Simulation summary

## InGaZnO4 in a low-density amorphous state at 5.24 g/cm³, O atom (bonded to 1 In, 1 Ga and 1 Zn; 3.89 Å from the defect) at interstitial H (charge +1; as a hydroxyl; nearest metals Zn at 2.5 Å, Zn at 2.6 Å, Zn at 2.6 Å, In at 2.7 Å and In at 3.2 Å)
r2SCAN meta-GGA results
remark: not checked against measurements; a learned potential made the glass; includes a lasting rearrangement of the glass; without the cell's charged background, about 0.2 eV higher per unit of positive charge; with the core hole its sign may differ
initial-state O 1s binding-energy shift (relative to its element's mean in the defect-free film): -0.06 eV
initial-state O 1s binding-energy shift (relative to the same atom without the defect): -0.09 eV

## amorphous In-Ga-Zn oxide (In:Ga:Zn = 3:1:1), O atom (bonded to 1 In and 2 Ga; 3.67 Å from the defect) at interstitial H (charge -1; as a hydroxyl; nearest metals Ga at 2.4 Å, Zn at 2.7 Å, Ga at 2.8 Å, Zn at 2.8 Å and Zn at 3.0 Å)
r2SCAN meta-GGA results
remark: not checked against measurements; a learned potential made the glass; it may ionize in a larger cell; metals trap two of the electrons, and in HSE06 such forms are almost never as stable as charge +1; includes a lasting rearrangement of the glass; without the cell's charged background, about 0.2 eV higher per unit of positive charge; with the core hole its sign may differ
initial-state O 1s binding-energy shift (relative to its element's mean in the defect-free film): -0.22 eV
initial-state O 1s binding-energy shift (relative to the same atom without the defect): 0.22 eV

## amorphous In-Ga-Zn oxide (In:Ga:Zn = 4:1:1), O atom (bonded to 3 In and 1 Ga; 2.25 Å from the defect) at interstitial H (charge -1; as H on metal; nearest metals In at 1.7 Å, In at 2.1 Å, In at 3.1 Å, Ga at 3.2 Å and Ga at 3.4 Å)
r2SCAN meta-GGA results
remark: not checked against measurements; a learned potential made the glass; usually not the lowest form at this charge; without the cell's charged background, about 0.2 eV higher per unit of positive charge; with the core hole its sign may differ
initial-state O 1s binding-energy shift (relative to its element's mean in the defect-free film): -0.29 eV
initial-state O 1s binding-energy shift (relative to the same atom without the defect): -0.23 eV

## amorphous 1:2:1 indium-gallium-zinc oxide, O atom (bonded to 2 In and 2 Ga; 2.74 Å from the defect) at an O vacancy holding two H (charge 0; as two H on metals; the missing O was bonded to 3 In; nearest metals In at 2.1 Å, In at 2.1 Å, In at 2.1 Å, Ga at 3.2 Å and Zn at 3.7 Å)
r2SCAN meta-GGA results
remark: not checked against measurements; a learned potential made the glass; with the core hole its sign may differ
initial-state O 1s binding-energy shift (relative to its element's mean in the defect-free film): 0.04 eV
initial-state O 1s binding-energy shift (relative to the same atom without the defect): 0.13 eV

## amorphous In-Ga-Zn oxide (In:Ga:Zn = 5:1:6), O atom (bonded to 3 In and 1 Zn; 3.34 Å from the defect) at an O vacancy holding one H (charge +1; as H on metal; the missing O was bonded to 1 In, 1 Ga and 1 Zn; nearest metals Zn at 1.8 Å, Ga at 2.0 Å, In at 2.7 Å, Zn at 3.3 Å and Zn at 3.4 Å)
r2SCAN meta-GGA results
remark: not checked against measurements; a learned potential made the glass; without the cell's charged background, about 0.2 eV higher per unit of positive charge; with the core hole its sign may differ
initial-state O 1s binding-energy shift (relative to its element's mean in the defect-free film): 0.05 eV
initial-state O 1s binding-energy shift (relative to the same atom without the defect): -0.03 eV

## amorphous 2:1:1 indium-gallium-zinc oxide, O atom (neighbours Zn at 1.90 Å (which has 4 O), Zn at 1.96 Å (4 O), In at 2.15 Å (5 O), In at 2.51 Å (6 O); 2.7 Å from the defect) at an O vacancy holding one H (charge +1; as H on metal; the missing O was bonded to 3 In and 1 Zn; nearest metals In at 1.9 Å, In at 2.5 Å, Zn at 2.6 Å, In at 2.7 Å and In at 3.3 Å)
r2SCAN meta-GGA results
remark: not checked against measurements; a learned potential made the glass; includes a lasting rearrangement of the glass; without the cell's charged background, about 0.2 eV higher per unit of positive charge; with the core hole its sign may differ
initial-state O 1s binding-energy shift (relative to its element's mean in the defect-free film): 0.24 eV
initial-state O 1s binding-energy shift (relative to the same atom without the defect): 0.73 eV

## amorphous 1:3:2 indium-gallium-zinc oxide, O atom (neighbours Ga at 1.75 Å (which has 3 O), Ga at 1.86 Å (4 O); 2.83 Å from the defect) at an O vacancy holding one H (charge +1; as H on metal; the missing O was bonded to 2 Ga and 1 Zn; nearest metals Ga at 1.9 Å, Zn at 1.9 Å, Ga at 2.4 Å, Ga at 3.7 Å and Zn at 3.9 Å)
r2SCAN meta-GGA results
remark: not checked against measurements; a learned potential made the glass; without the cell's charged background, about 0.2 eV higher per unit of positive charge; with the core hole its sign may differ
initial-state O 1s binding-energy shift (relative to its element's mean in the defect-free film): 0.17 eV
initial-state O 1s binding-energy shift (relative to the same atom without the defect): 0.97 eV

## amorphous 2:1:2 indium-gallium-zinc oxide, O atom (bonded to 2 In and 1 Zn; 3.37 Å from the defect) at an O vacancy holding one H (charge +1; as H on metal; the missing O was bonded to 3 In; nearest metals In at 2.1 Å, In at 2.1 Å, In at 2.6 Å, In at 3.3 Å and Zn at 3.5 Å)
r2SCAN meta-GGA results
remark: not checked against measurements; a learned potential made the glass; without the cell's charged background, about 0.2 eV higher per unit of positive charge; with the core hole its sign may differ
initial-state O 1s binding-energy shift (relative to its element's mean in the defect-free film): -0.48 eV
initial-state O 1s binding-energy shift (relative to the same atom without the defect): 0.10 eV